BaLuYSn2Se in Amm2, (001) surface plane; r2SCAN+rVV10; surface energy σ 0.62 J m-2
La3GeTe2 in I4/mmm; DFT (r2SCAN); theoretical bandgap energy 0.00 eV
La3ThW6O24 (lanthanum thorium tungsten oxide) in P1, spin polarization neglected; hybrid DFT (HSE06); atomic volume 15.1 Å³/atom
KGdHfO4 (potassium gadolinium hafnium oxide) in Pbcm; DFT (r2SCAN); E_f -3.33 eV atom⁻¹